r2SCAN+rVV10 run on BaPd2Al [Pmmn] finished: G = 21 GPa, Young's modulus E = 55 GPa
r²SCAN run on hexagonal lanthanum(III) oxide [P-3m1] finished: electronic part of the relative permittivity at the r²SCAN level = 4.47 [lab value: electronic permittivity = 4 (refractive index squared)]